Computed values

When MgAu2SiSe4 in Pmn21 is calculated with HSE06, the ΔE_f is -0.52 eV/atom.
When SrMg4Ge3 in P4/mmm is calculated with HSE06 (remark: doubtful: it includes the strain energy of another functional's geometry), the ΔE_f is -0.43 eV/atom.
We ran r2SCAN+rVV10 on HfCl2I2 in P2/c and found that its ΔE_f is -1.75 eV/atom.
We ran HSE06 on ZrPdSi in Pnma (remark: doubtful: it includes the strain energy of another functional's geometry) and found that its ΔE_f is -1.16 eV/atom.
We ran optB88-vdW on ordered CdS0.4Se0.6 in R3m (remark: doubtful: it includes the strain energy of another functional's geometry) and found that its ΔE_f is -0.64 eV/atom.
We ran r²SCAN on Rh3Pt in Cmmm and found that its ΔE_f is -0.01 eV/atom.
When ScPdCuZn in F-43m is calculated with HSE06, the ΔE_f is -0.59 eV/atom.
When BaIrSnO6 in P312 is calculated with HSE06 (remark: not the ground state), the ΔE_f is -1.49 eV/atom.
We ran PBEsol on InGeSb2 in R-3m and found that its ΔE_f is 0.06 eV/atom.
We ran MS1 on Sr2BaCd in P4mm and found that its ΔE_f is -0.18 eV/atom.
When RbNaSc2S4 in P-6m2 is calculated with PBEsol, the ΔE_f is -1.79 eV/atom.
When Na3AgCl3Br in Pm-3m is calculated with AM05, the ΔE_f is -1.34 eV/atom.